First-principles data

Within HSE06, the cesium hexachloroselenate (110) surface in #225 (film 7.3 angstroms in thickness) is found to have an E_vac − E_CBM of 3.40 eV.

A freestanding sheet of thallium(I) fluoride in #57 (number of layers: 2) was studied in rev-vdW-DF2, where its E_vac − E_CBM equals 2.59 eV.

A sheet of TlGeF2Br in P21/m (3 layers) was studied in HISS+SOC (remark: doubtful: the cell may not be fully relaxed), where its E_vac − E_CBM equals 2.96 eV.

the cubic cerium dioxide (111) surface (film 9.3 angstroms in thickness) was studied in r2SCAN, where its E_vac − E_CBM equals 4.40 eV. Experiment gives CeO2 (Fm-3m) an electron affinity of 4 eV (from conduction band minimum versus vacuum).

Within vdW-DF3-opt1, a (100) surface slab of Rb2NbO3F (thickness of about 10 Å, with substitution of the outermost Rb by Cs) is found to have an E_vac − E_CBM of 3.34 eV.

A sheet of ZnPS3 in R-3 (1 layer) was studied in rev-vdW-DF2, where its E_vac − E_CBM equals 4.01 eV.

Within PBEsol, a (0001) surface slab of gadolinia (thickness ≈ 12 Å) is found to have an E_vac − E_CBM of 2.86 eV.

A freestanding sheet of ordered BiOCl0.5Br0.5 in #99 (number of layers: 2) was studied in r2SCAN+rVV10 (remark: doubtful), where its E_vac − E_CBM equals 4.71 eV.

A neutral Sn monovacancy (next to 1 S and 5 Se) in a sheet of Sn3S2Se4 (27-site supercell) was studied in PBEsol, where its E_vac − E_CBM equals 4.98 eV.

Within HSE06+D3, a freestanding sheet of ordered HfS1.5Se0.5 in #6 (number of layers: 3) (remark: doubtful) is found to have an E_vac − E_CBM of 5.04 eV.

The (010) surface of Cs2SrZn2S4 in C2/m (4.1 Å film) was studied in r2SCAN+D3(BJ)-ATM, where its E_vac − E_CBM equals 1.61 eV.

The (11-20) surface of GaB2P2Sb in P3m1 (3.6 Å film) was studied in HLE16, where its E_vac − E_CBM equals 4.76 eV.

Within PBEsol, the Hg2ZnO3 (100) surface in #36 (film 5.3 angstroms in thickness) is found to have an E_vac − E_CBM of 3.85 eV.

Within rev-vdW-DF2, a neutral S monovacancy (site 2 of 4) in a sheet of Sn2PtS4Se2 (27-site supercell) (remark: doubtful) is found to have an E_vac − E_CBM of 4.96 eV.

The (100) surface of In2Al3P2As3 in C2 (13.6 Å film) was studied in r2SCAN+SOC, where its E_vac − E_CBM equals 3.41 eV.

A freestanding sheet of YFBr2 in #71 (number of layers: 4) was studied in vdW-DF2, where its E_vac − E_CBM equals 4.13 eV.

Within optB86b-vdW, the Ba2AuSb (110) surface in #225 (film 14.3 angstroms in thickness) is found to have an E_vac − E_CBM of 2.83 eV.

Within r2SCAN, the Rb3BAs2 (110) surface in #15 (film 19.5 angstroms in thickness) is found to have an E_vac − E_CBM of 1.19 eV.

Within rVV10, a freestanding sheet of HfTeSe4 in #10 (number of layers: 4) is found to have an E_vac − E_CBM of 4.89 eV.

the Cs2RbI3 (100) surface in #71 (film 10.6 angstroms in thickness) was studied in PBEsol, where its E_vac − E_CBM equals 1.69 eV.

the Li2Ba2ThS5 (100) surface in #12 (film 12.0 angstroms in thickness) was studied in HSE06, where its E_vac − E_CBM equals 2.48 eV.

Within r2SCAN+D3(BJ), a freestanding sheet of CdI2-type calcium iodide (number of layers: 4) is found to have an E_vac − E_CBM of 2.78 eV.

Within r2SCAN, the (010) facet of brannerite (UTi2O6) (film 7.5 angstroms in thickness) is found to have an E_vac − E_CBM of 3.53 eV.

A freestanding sheet of chromium sulfide chloride in #156 (number of layers: 3) was studied in rVV10 (remark: doubtful), where its E_vac − E_CBM equals 5.82 eV.